PBEsol predicts that the AgMg$_{2}$BaSi (100) surface in I4mm (9.1 Å thin film) has a surface energy of 0.87 J m-2. PET-MAD-S 1.6 (machine-learned potential) gives the AlAuS$_{2}$ (001) surface in C2/c (8.8 Å thin film) a surface energy of 0.37 J m-2. PBEsol gives a neutral Ti antisite on the Al site (TiAl) in ordered TiPtCuIn$_{0.5}$Al$_{0.5}$ in P$\bar{4}$m2 (pure-element reservoirs, 32-atom supercell) an energy of formation of 0.99 eV. MGGAC predicts that a neutral As monovacancy (VAs) in BiY$_{4}$AsTe$_{2}$ in P2/m (32 atoms per supercell) has a density of states within about 0.4 eV of the Fermi energy of 0.436 states/eV per atom. r2SCAN+D3(BJ)-ATM predicts that the (110) surface of CaSiN2 in I-42d (9.2 Å film) has a surface energy of 1.81 J m-2. HSE06 gives the PdPtHfMg (110) surface in F$\bar{4}$3m (9.1 Å thin film) (remark: doubtful: it includes the strain energy of another functional's geometry) a surface energy of 1.46 J m-2. rev-vdW-DF2 predicts that the Ba$_{2}$Ca$_{2}$SbBiS (100) surface in I4mm (7.8 Å thin film) has a workfunction of 3.00 eV. r2SCAN gives a (10$\bar{1}$0) slab of Sn$_{4}$CuAuPd$_{2}$ (approximately 11 Å thick) a calculated band gap of 0.00 eV. HSE06 gives a (100) slab of RhIr$_{2}$Fe (~8 Å thick ({110} of the parent tetragonal lattice)) a calculated band gap of 0.00 eV. HSE06+D3(BJ) predicts that a Nb atom occupying a Ta lattice site (NbTa) (site 1 of 3) in 4H(a)-TaSe$_{2}$ (1 in every 12 substituted) has a density of states within about 0.4 eV of the Fermi energy of 0.556 states/eV per atom. PBEsol predicts that Zn$_{4}$Au$_{8}$FeMn$_{3}$ in Pm$\bar{3}$m has a density of states within about 0.4 eV of the Fermi energy of 0.492 states/eV per atom, a DOS spin polarization near E$_{F}$ of -40.53 %, a largest on-site spin moment of 3.726 μ_B, a magnetocrystalline anisotropy energy (MAE, easy axis positive) of 0.000 meV per atom, a MAE density (easy axis if positive) of 0.000 MJ/m³ and an element-resolved orbital moment for the most magnetic element of -0.020 μ_B. LDA gives the AgS$_{2}$ (001) surface in Pa$\bar{3}$ (6.1 Å thin film) a calculated band gap of 0.00 eV. PBEsol predicts that a neutral Cs monovacancy (VCs) (11-fold site) in MnCs$_{3}$I$_{5}$ in I4/mcm (pure-element reservoirs, 36-atom supercell) has an energy of formation of 3.80 eV. PET-OMat-S (machine-learned potential) gives Pd$_{2}$CoSe$_{4}$ in C2/m a speed of sound (shear waves, polycrystal) of 1.875 km/s and an elastic Debye temperature θ$_{D}$ of 238.5 K. LDA gives Sn$_{2}$LaO$_{6}$ in I$\bar{4}$2m a density of states within about 0.4 eV of the Fermi energy of 0.691 states/eV per atom. PBEsol predicts that the Zn$_{6}$S$_{5}$Te (100) surface in C2 (5.8 Å thin film) has an E$_{vac}$ − E$_{CBM}$ of 3.75 eV. MS-B86bl gives the PdMn$_{2}$Hf$_{3}$ (101) surface in P4/mmm (9.0 Å thin film) a calculated band gap of 0.00 eV. r2SCAN gives a Ba atom occupying a Cs lattice site (BaCs) in tetragonal CsO$_{2}$ (1 in every 8 substituted) an a-axis length of 4.297 Å, a c lattice constant of 7.160 Å, an average of the 10 shortest interatomic distances from the doping site of 2.802 Å and a volumetric strain based on volume per atom of -4.552 %. HSE06 predicts that BeZn2Hg2Te5 in P1 has a calculated band gap of 1.56 eV. HSE06 predicts that the Nb$_{3}$As$_{2}$P (010) surface in Imm2 (10.2 Å thin film) has a workfunction of 4.75 eV. AM05 predicts that an In atom occupying an Al lattice site (InAl) (11-fold site) in Al$_{4}$Np in Imma (x_In = 12.5%) (remark: not the ground state) has a density of states within about 0.4 eV of the Fermi energy of 1.513 states/eV per atom, a DOS spin polarization near E$_{F}$ of 68.64 %, a M$_{tot}$ per cell of 8.104 μ_B and a largest on-site spin moment of 3.642 μ_B. r2SCAN gives a (11-20) film of MgZn3Te4 (about 11 Å thick, with O for the outermost Te) an E$_{vac}$ − E$_{CBM}$ of 3.14 eV. PBEsol gives La$_{2}$SrS$_{2}$F$_{4}$ in I4/mmm (remark: without LO-TO splitting) a highest phonon wavenumber at q = 0 (without LO–TO splitting) of 377 cm^-1. LDA (VWN) gives an Ir atom occupying a Pt lattice site (IrPt) (next to 12 Pt) in CuPt$_{7}$ in Fm$\bar{3}$m (1 in every 28 substituted) a density of states within about 0.4 eV of the Fermi energy of 1.126 states/eV per atom. PBEsol gives a neutral vanadium monovacancy (v$_{\mathrm{V}}$) in V$_{3}$Ta$_{4}$ in P6/mmm (28 atoms per supercell) a density of states within about 0.4 eV of the Fermi energy of 1.052 states/eV per atom. OFR2 gives a neutral Si vacancy (next to 9 Si, 1 Ti, 2 W and 2 Zr) in ZrTiW2Si8 in C222 (24-atom cell, from the pure elements) (remark: doubtful: it includes the strain energy of another functional's geometry) an energy of formation of 1.46 eV. PET-MAD-S 1.6 (machine-learned potential) gives a C atom occupying a B lattice site (CB) in AuNi$_{3}$YB in P$\bar{3}$1m (1 in every 6 substituted) a ΔE$_{sub}$ of 0.93 eV. r2SCAN gives a (110) film of EuIn4 (about 9 Å thick, with Tl for the outermost In) a workfunction of 3.54 eV. PET-OMat-S (machine-learned potential) predicts that an Au atom occupying a Zn lattice site (AuZn) in ZnCu$_{3}$ in P6$_{3}$/mmc (1 in every 6 substituted) has a ΔE$_{sub}$ of 0.22 eV. optB88-vdW gives the Cu$_{4}$Ag$_{5}$ (010) surface in Fmmm (8.1 Å thin film) a density of states within about 0.2 eV of the Fermi energy of 0.326 states/eV per atom. r2SCAN gives a neutral Ag monovacancy (VAg) (next to 6 Ag and 6 Al) in Al$_{4}$Ag$_{5}$ in I4/mmm (27-atom simulation cell, Al-rich chemical potentials) an energy of formation of 0.53 eV. SevenNet-0 (machine-learned potential) predicts that the Ag$_{3}$Sc$_{2}$Mg$_{2}$ (0001) surface in R$\bar{3}$m (14.2 Å thin film) has a surface energy of 0.57 J m-2.